DFT results

When Hᵢ-Oᵢ in α-aluminum(III) oxide (q = 0, S = 1/2, approximately C1 symmetry) is calculated with PBEsol on HSE06 geometries (remark: this charge is never the stable one), the total aluminum spin population is -0.01 electrons, the total hydrogen spin population is 0.01 electrons and the total oxygen spin population is 0.99 electrons. We ran DD-PBE0 on HSE06 geometries on a C_N center in wurtzite aluminium nitride [P6₃mc, #186] (net charge +2, electron spin 1/2, roughly Cs local symmetry) (remark: this charge is never the stable one; the ground state is unsure) and found that its total aluminum spin population is 0.15 electrons, its total carbon spin population is 0.61 electrons and its total nitrogen spin population is 0.25 electrons.